At the G₀W₀@r²SCAN (with r²SCAN's spin-orbit coupling added) level, ordered Mg0.5Zn0.5O (P3m1, #156) shows a calculated excess of the least direct gap over the band gap by G0W0 with spin-orbit coupling of 0.00 eV.
At the G₀W₀@r²SCAN (with r²SCAN's spin-orbit coupling added) level, 2H-SnS2 (P-3m1) shows a calculated excess of the least direct gap over the band gap by G0W0 with spin-orbit coupling of 0.40 eV.